Formula, Symmetry, System, Functional, Remark, Result
La₂Pt₃HfGe₄, P4̄m2, "Pt-site Al (4-fold site), 8.33% Al-doped", PBEsol, -, electronic DOS in a window of about ±0.4 eV centered on the Fermi energy 0.397 states/eV per atom
L12 Fe₃Ge, -, "Fe-site In, 1 out of 24", HSE06, -, electronic DOS in a window of about ±0.4 eV centered on the Fermi energy 0.290 states/eV per atom; spin polarization near the Fermi level -23.30 %; net μ_spin per cell 65.8 Bohr magnetons; largest local magnetic moment (spin contribution) 3.077 Bohr magnetons
monoclinic barium bismuthate, C2/m, -, SCAN, -, electronic DOS in a window of about ±0.4 eV centered on the Fermi energy 0.055 states/eV per atom
Sc₃SiC, Pm3̄m, -, GAM, -, electronic DOS in a window of about ±0.4 eV centered on the Fermi energy 0.420 states/eV per atom
Fe₇Co, I4/mmm, -, r2SCAN, -, electronic DOS in a window of about ±0.4 eV centered on the Fermi energy 0.610 states/eV per atom; spin polarization near the Fermi level -38.81 %; largest local magnetic moment (spin contribution) 2.652 Bohr magnetons
Sc₆As₅Te, C2/m, "Sc-site Y (site 2 of 2), 1 out of 18", HSE06, -, electronic DOS in a window of about ±0.4 eV centered on the Fermi energy 0.177 states/eV per atom
Sr₂Au₄Ge₃As, P4̄m2, "neutral missing Ge atom (4-fold site), periodic cell with 30 atoms", rev-vdW-DF2, -, electronic DOS in a window of about ±0.4 eV centered on the Fermi energy 0.391 states/eV per atom
Ti₂Ta₂AlC₃, P3m1, "C-site O (site 4 of 6), 4.17% O-doped", r2SCAN+SOC, -, electronic DOS in a window of about ±0.4 eV centered on the Fermi energy 0.297 states/eV per atom
1T-platinum ditelluride, -, -, LDA, -, electronic DOS in a window of about ±0.4 eV centered on the Fermi energy 0.408 states/eV per atom
HfPd₉Bi₂, P4/mmm, "neutral Bi interstitial, periodic cell with 24 atoms", optB88-vdW, -, electronic DOS in a window of about ±0.4 eV centered on the Fermi energy 0.357 states/eV per atom
Ta₅WAu₂, P4̄m2, -, HSE06, -, electronic DOS in a window of about ±0.4 eV centered on the Fermi energy 0.897 states/eV per atom
Mg₂ScTi₃S₈, R3̄m, "S-site N (next to 1 Mg and 3 Ti), 1 out of 16", LDA, "doubtful: the average over energy may be far from the value at the Fermi level itself, and can even change the other way", electronic DOS in a window of about ±0.4 eV centered on the Fermi energy 0.625 states/eV per atom